Calculated properties

am-SiO₂ with a surface OH concentration of 4.1 per nm², C atom (in a molecule with no bond to the surface; bonded to 3 H and C) of intact adsorbed SiMe3(OEt), coverage 0.69 per nm²
functional: r2SCAN on r2SCAN+rVV10 geometries
remark: one small patch, and a learned potential made the glass; the surface is metastable, as it has a lower form
Bader charge on C in the ground state: 0.05 e
Bader charge of C with the core hole (hole charge included): -1.10 e
gain in QTAIM electron population of the adsorbate due to the core hole (exaggerates the charge transfer): 0.05

Ru(0001) (clean surface), C atom (in CH3S; bonded to 3 H and S) of reacted MeSH (split into CH3S (on Ru) and H (on Ru)), coverage 0.99 per nm²
functional: r2SCAN on r2SCAN+rVV10 geometries
remark: other products may be lower
Bader charge on C in the ground state: -0.12 e
Bader charge of C with the core hole (hole charge included): -1.11 e
gain in QTAIM electron population of the adsorbate due to the core hole (exaggerates the charge transfer): 0.70